Simulation summary

When a neutral Li vacancy defect (Vac_Li) in LiCoSO4F (No. 2) (32 atoms per supercell) is calculated with r2SCAN+rVV10, the total magnetic moment per cell is 13 μ_B and the largest local spin magnetic moment μ_spin is 2.844 μ_B. We ran r2SCAN+D3(BJ) on a sheet of Sn4SSe7 (Cm) (1 layer) (remark: doubtful) and found that its EA is 5.19 eV. We ran HSE06 on Mg incorporated on the Zn sublattice (Mg_Zn) (site 2 of 4) in Hg2Zn4S3Se3 (No. 1) (1 in every 8 substituted) and found that its calculated widest band gap in the vicinity of the Fermi level is 1.494 eV and its calculated occupied-unoccupied gap is 1.494 eV. We ran HSEsol on Sc6PtSeS (No. 174) and found that its volume is 19.1 Å3/atom. When A15 niobium-germanium (No. 223) is calculated with PBEsol, the a-axis length is 5.105 Å. In experiments on it, a = 5.166 Å (β-W). We ran PET-OMat-S (machine-learned potential) on CoPt5 (P-62m) and found that its shear modulus (VRH average) is 53.66 GPa, its polycrystalline Young's modulus (Hill) is 149.3 GPa, its elastic stiffness constant C11 is 322.1 GPa, its elastic stiffness constant C12 is 190.5 GPa, its elastic stiffness constant C13 is 173.7 GPa and its elastic stiffness constant C33 is 330.9 GPa. We ran PET-OMAD-S (machine-learned potential) on Ti2WAl (No. 225) and found that its enthalpy of formation is -0.23 eV per atom. We ran WC on BaAg2In2 (No. 129) (remark: doubtful: it includes the strain energy of another functional's geometry) and found that its enthalpy of formation is -0.32 eV per atom. When V3PtN (No. 221) is calculated with PBEsol, the density of states within about 0.4 eV of the Fermi energy is 0.924 states/eV per atom. When a (110) slab of SrRhZn (No. 62) (7.7 Å thick layer) is calculated with r2SCAN, the average distance from each atom to its closest neighbor is 2.647 Å, the distance between the top and bottom atomic planes of the slab is 6.946 Å and the minimum atomic pair distance r_min is 2.421 Å. When AgAu3In4O8 (No. 166) is calculated with r2SCANh, the formation energy referenced to the R-3m phases of AgInO2 and AuInO2 is -11.51 meV per atom. When a neutral Pd vacancy (site 2 of 3) in Pd2O3 (Cmmm) (30-atom cell) is calculated with SG4, the density of states within about 0.4 eV of the Fermi energy is 0.485 states/eV per atom.